Computed values

Mg1 Mn3 S1 Se1 Te2 (No. 6)
functional: AM05+U+SOC
remark: not the ground state
net magnetic moment μ: 1.87 μB per atom

Ba2 Bi1 O6 Sb1 (No. 148)
functional: r2SCAN meta-GGA
remark: without LO-TO splitting
ω_max(Γ): 684 1/cm

Nb3 Sn2 Ta1 (No. 38)
functional: LAK
remark: doubtful: it includes the strain energy of another functional's geometry
formation energy from the elements: -0.09 eV per atom

Cd2 S3 Zn1 (No. 186)
functional: PET-MAD-S 1.6 (machine-learned potential)
cell volume per atom: 23.4 A^3/atom

Hf1 O8 Sr1 V2 (No. 12), +0.75% uniaxial strain along [001]
functional: r2SCAN meta-GGA
remark: without LO-TO splitting
ω_max(Γ): 972 1/cm

Ba2 Ga1 Nb1 O6 (No. 225), -1.5% biaxial strain in the (111) plane
functional: HSE06+BSE
binding energy E_bind of the lowest momentum-direct exciton: 0.789 eV
n at 589 nm including e–h interaction: 2.269

Ca2 Cu1 Ga1 Rh1 (No. 44), at 1 GPa
functional: r2SCAN meta-GGA
a-axis lattice constant: 4.160 Å
b: 8.947 Å
lattice parameter c: 5.431 Å
density ρ: 5.198 g/cm^3
mean NN distance: 2.704 Å
minimum distance from Ca to its nearest neighbors: 3.030 Å

Ag4 C2 O5 S1 (No. 6)
functional: r2SCAN+D4
cell volume per atom: 13.5 A^3/atom

K1 La1 O6 Sn2 (No. 44)
functional: GW (G0W0 from PBEsol)
calculated minimum vertical band gap: 3.397 eV

Nb1 S4 Te1 (No. 12)
functional: HSE06+D3(BJ)
DOS within ~0.4 eV of EF: 0.404 states/eV per atom
maximum zone-centre vibrational frequency of the computational cell: 349.8 1/cm

palladinite (palladium(II) oxide)
functional: WC
calculated VBM–CBM gap: 0.00 eV
observed: optical gap = 0.6 eV (298 K, diffuse reflectance)

rutile iridium dioxide, +3% uniaxial strain along [001]
functional: HSE06 hybrid DFT
calculated VBM–CBM gap: 0.00 eV
observed: unstrained IrO2 (rutile, P42/mnm): band gap = 0 eV (metallic, no gap)

O8 Si3 Sn1 (No. 47)
functional: rigid-ion Morse (force field)
B0: 284 GPa

LaAgGa2 (R-3m)
functional: DFT-LDA
DOS within ~0.2 eV of EF: 0.476 states/eV per atom
mean carrier speed at the Fermi energy: 5.466 10⁵ m/s

barium thioaluminate (No. 97)
functional: GW (G0W0 from HSE06)
calculated VBM–CBM gap: 5.46 eV
observed: BaAl2S4 (cubic, Pa-3): band gap = 4.1 eV

Cu2 Mg3 Tl1 (No. 123)
functional: DFT (PBEsol)
cell volume per atom: 18.0 A^3/atom